Computed values

Crystal & Symmetry & Case & Method & Remark & Result \\
\hline
CdK$_2$O$_4$Sn & I-4 & (100)-oriented surface & r2SCAN & - & specific surface energy 0.60 J/m² \\
Y4Ga2O9 & P21/c & - & r²SCAN+rVV10 & - & shear modulus μ 63 GPa; Young's modulus 163 GPa \\
SbSe & R-3m & - & r²SCAN+D4 & - & calculated density 6.15 g/cm3; formation energy with respect to competing phases 107 meV per atom; DOS at the Fermi level 0.65 per eV per atom \\
BeK$_4$P$_2$ & R-3m & - & HSE06 & - & calculated smallest valence-to-conduction band separation at the same k-point 1.86 eV \\
Co$_8$Hf$_6$Sc$_3$ & P4/m & - & r2SCAN & - & magnetization M 0.38 Bohr magnetons per atom \\
GaRu$_4$Sc$_4$ & I4mm & - & r2SCAN & - & formation enthalpy -0.62 eV atom⁻¹ \\
Ba2SmSbO6 & Fm-3m & interstitial H & r2SCAN & 4f moments left out & binding energy for single-H insertion -2.10 eV; volume occupied by a single inserted H atom 12.3 Å^3; Δμ$_{tot}$ of the cell upon incorporation of a single H atom 0.97 μ_B \\
indium(I) chloride & Pm-3m & - & r²SCAN+rVV10 & - & magnetization M 0.00 Bohr magnetons per atom \\
CoSn-type PtTl & - & (10-12)-oriented surface & r²SCAN+rVV10 & - & electron work function 4.31 eV \\
Fe$_3$Ga$_2$Te$_2$ & C2/m & - & r2SCAN & - & shear modulus μ 15 GPa; Young's modulus 39 GPa \\
CsLi$_3$O$_{10}$Si$_4$ & C2/m & - & r²SCAN+rVV10 & - & average surface energy of the equilibrium crystal shape 0.69 J/m²; area fraction of the dominant facet family in the Wulff shape 59 %; particle flatness (Wulff model) 2.6; equilibrium crystal shape (ECS) elongation 1.09; ECS sphericity 0.75; 5 nm particle formation energy -2.756 eV atom⁻¹ \\
Cu3SeBr2 & Imm2 & (010) surface, slab: large & r2SCAN & - & r²SCAN adsorption energy of O 2.17 eV; adsorption energy of OOH calculated with the r²SCAN functional 4.30 eV; atomic oxygen adsorption energy minus OOH adsorption energy from the r²SCAN meta-GGA -2.13 eV \\